Computed values

C in Fd$\bar{3}$m, isotropic in-plane tensile strain, (111) orientation, out-of-plane lattice spacing optimized / r2SCAN / strain energy (at 12% biaxial strain): 481.2 meV/atom / strain energy (at 14% biaxial strain): 622.9 meV/atom / strain energy (at 16% biaxial strain): 773.7 meV/atom / strain energy (at 18% biaxial strain): 931.3 meV/atom / strain energy (at 20% biaxial strain): 1093.5 meV/atom / strain energy (at 22% biaxial strain): 1258.2 meV/atom
Cu in Fm$\bar{3}$m, Ti on Cu's site at the extrinsic stacking fault on (111) / r2SCAN (remark: not checked against measurements) / segregation energy (on the site nearest the fault plane, negative if bound): -0.033 eV
Al-doped stepped Ir(211) (one dopant atom on the Ir site 0.7 Å below the surface) / BEEF-vdW on rescaled rev-vdW-DF2 geometries (remark: the same calculation in rev-vdW-DF2 missed its lab check on pure metals) / substitution energy (Al taken from solid Al, Ir returned to solid Ir): -2.01 eV / segregation energy (from the like site 4.6 Å deep, negative if this site is favored): -0.70 eV
gas-phase ligand exchange MoH2Cp2 + Al(CH3)2Cl → MoHCp2Cl + AlH(CH3)2 / PBE0-D3(BJ)//ωB97X-D3(BJ) (remark: not checked against measurements; the saddle lies below the separated products) / activation enthalpy at 298 K (from separated reactants, singlet path): 86.1 kJ/mol
a-InGaZnO (In:Ga:Zn = 4:2:3), Ga atom (bonded to 5 O; 3.82 Å from the defect) at an O vacancy holding two H (charge +2; as one H on metal and a hydroxyl; the missing O was bonded to 3 In and 1 Zn; nearest metals In at 2.0 Å, Zn at 2.1 Å, In at 2.3 Å, In at 2.7 Å and Ga at 3.1 Å) / r2SCAN (remark: not checked against measurements; a learned potential made the glass; without the cell's charged background, about 0.2 eV higher per unit of positive charge; with the core hole its sign may differ) / initial-state Ga 1s binding-energy shift (relative to its element's mean in the defect-free film): -0.09 eV / initial-state Ga 1s binding-energy shift (relative to the same atom without the defect): 0.10 eV
Si(100)-(2×1), with one F on each dimer atom, etch step (*Si)SiF3 + HCl(g) → *SiH + SiClF3(g) (HCl breaking the last Si-Si back bond; once the site has reacted with 2 F2), 1.18 nm² cell / HSE06-D3(BJ)//r2SCAN+rVV10 (remark: its k-points omit Γ, so the gap may be too wide) / theoretical gap of the thin slab with its surface states (before the step): 2.08 eV / highest occupied level of the slab (before the step, relative to vacuum): -7.27 eV / lowest unoccupied level of the slab (before the step, relative to vacuum): -5.18 eV / theoretical gap of the thin slab with its surface states (at the transition state): 2.02 eV
[Zn(C$_{3}$H$_{10}$N$_{2}$)(H$_{2}$O)$_{4}$]2+ (solvent: water), octahedral, singlet, ligand bound by 2 amine N; ligand, in any protonation state: 1,3-diaminopropane / B3LYP-D4/C-PCM with 12 explicit outer waters / mean bond length from Zn to the ligand's amine N: 2.120 Å / mean bond length from Zn to water: 2.202 Å / number of hydrogen bonds donated to the outer waters: 10 / number of hydrogen bonds accepted from the outer waters: 3
process CFClBrI(g) + e⁻ → CClBrI(g) + F⁺(g) + 2e⁻ / CCSD(T)//ωB97X-D3(BJ) / thermochemical threshold energy at 0 K: 21.69 eV
NbO in Pm$\bar{3}$m / r2SCAN / lattice constant a: 4.217 Å [measured: a = 4.21 Å (X-ray diffraction)]
MoN in Pnma, H migration by the interstitial mechanism, at the highest saddle for diffusion in three dimensions, H next to 1 N / r2SCAN / vibrational energy ħω of H in the fixed host (lower of two modes across the path): 145 meV / vibrational energy ħω of H in the fixed host (higher of two modes across the path): 162 meV
isolated neutral K–Rh diatomic system, lowest-energy electronic solution found / scalar-relativistic r2SCAN / highest occupied orbital energy (2 Å apart): -2.65 eV / highest occupied orbital energy (2.2 Å apart): -3.41 eV
gas-phase reaction Al(hfac)Cl2 → Al(CF3C(O)CHCO)Cl2 + CF3, hfac: hexafluoroacetylacetonate / optB88-vdW//PBE0-D3(BJ) (remark: not checked against measurements) / reaction enthalpy at 298 K: 371.9 kJ/mol
gaseous IrMeCl⁻, singlet, rearranged, anion of: chloro(methyl)iridium / B2GP-PLYP-D3(BJ)//ωB97X-D3(BJ) (remark: a ground state's spin is unsure) / electronic energy of the triplet relative to the singlet: 0.41 eV
clean molybdenum (110) surface, Mo(CO)6 adsorbed on a full inhibitor layer of CF3COOH (bound by CF3COOH → C2OF3* + O* + ½ H2; 3.9 per nm²), less one molecule per cell,, in-plane cell area 1.54 nm² / rev-vdW-DF2//r2SCAN+rVV10 (remark: not checked against measurements) / molecular adsorption energy (negative if bound): -0.58 eV
polar orthorhombic ZrO$_{2}$ (space group 29) with a cation-site Ce fraction of 6.25%, (001) layer biaxially strained by -3%, one Zr$_{30}$Ce$_{2}$O$_{64}$ quasirandom cell, no configurational averaging / r2SCAN (remark: not checked against measurements) / lattice constant a: 5.146 Å / lattice constant b: 4.946 Å / lattice constant c: 5.232 Å
InGaZnO4 in P2/m, W on In's site next to interstitial F, Ga and Zn ordered in rows, charge +2, on the In site with 6 O at 2.17 to 2.23 Å, atom: F with 2 In at 2.18 to 2.23 Å, 2 Zn at 2.18 to 2.65 Å and 6 O at 2.24 to 2.62 Å, part of the defect / r2SCAN / Bader charge of F (ground state): -0.78 e